Computed values

[r2SCAN] yttrium ruthenium germanide YRu2Ge2 in #139, (001) surface plane, outermost layer Ge, subsurface 2 Ru and, on the other side, outermost layer Y, subsurface Ge: averaged surface energy E_surf = 1.37 J m⁻², tensile surface stress averaged over both faces and all in-plane directions = 0.4 N/m